Computed values

[RPBE] diffusion of the Si vacancy along the coincidence interface of Si-terminated NiSi2(111) with O-terminated α-quartz SiO2(0001), matched at 7:4 surface cells, rotated by 19.1°, SiO2 strained by 2.4% and 2.4% (remark: the same calculation in r2SCAN missed its lab check; an idealized interface): segregation energy from the same defect in bulk NiSi2 (negative if bound) = -0.14 eV
[DFT-r2SCAN] diffusion of the pair of substitutional Sn and a vacancy on Si sites along the Σ11 (113)[1-10] symmetric tilt grain boundary in fluorite NiSi2 (remark: not checked against measurements): segregation energy from the same defect in bulk NiSi2 (negative if bound) = -1.46 eV